| Compound | Space group | System | Functional | Remark | Formation energy [eV] |
|---|---|---|---|---|---|
| GaB$_4$P$_4$Sb | Imm2, no. 44 | neutral $\mathrm{V_{B}}$ (site 2 of 4), 50-atom supercell, elemental reference states | GGA-PBEsol | - | 0.7 |
| CsMg2Zn2As3 | P-4m2 | neutral Cs vacancy, 32-atom cell, from the pure elements | r2SCAN+D3(BJ)-ATM | - | 3.3 |
| ordered Hf$_{0.5}$Zr$_{0.5}$S$_2$ | - | neutral $\mathrm{V_{S}}$ (next to 1 Hf and 2 Zr) in a sheet, 24-atom supercell, elemental reference states | GGA-PBEsol | - | 3.2 |
| Zn$_2$AuBaGe | I4mm, no. 107 | neutral $\mathrm{V_{Ba}}$, 25-atom supercell, elemental reference states | PET-OMat-S (machine-learned potential) | - | 2.8 |
| MgPd4Zn2Ga | P4/mmm | neutral Ga vacancy, 32-atom cell, from the pure elements | AM05 | doubtful: it includes the strain energy of another functional's geometry | 1.9 |
| V$_7$Ta$_3$Ge$_6$ | P$\bar{6}$2m, no. 189 | neutral $\mathrm{v_{V}}$ (8-fold site), 32-atom supercell, elemental reference states | HSE | doubtful: it includes the strain energy of another functional's geometry | 2.4 |
| ordered Ge$_{0.0625}$Si$_{0.9375}$ | Pmm2, no. 25 | neutral $\mathrm{V_{Si}}$ (site 7 of 11), germanium-rich, 32 atoms/cell | DFT-LDA | doubtful: it includes the strain energy of another functional's geometry | 3.5 |
| Y3VO7 | C2221 | neutral Y vacancy (6-fold site), 44-atom cell, from the pure elements | GGA-PBEsol | - | 13.5 |